Calculated properties

Formula, Symmetry, Functional, Result
CaGa, "Cmcm, No. 63", r2SCAN, axial strain εa (%) at a volume strain of 1% 0.68; percent change in lattice parameter b per 1% change in volume 0.19; percentage change in lattice constant c for a volume change of 1% 0.13
Ba3CaFe2O9, "P63/mmc, No. 194", r2SCAN+U, axial strain εa (%) at a volume strain of 1% 0.34; percentage change in lattice constant c for a volume change of 1% 0.32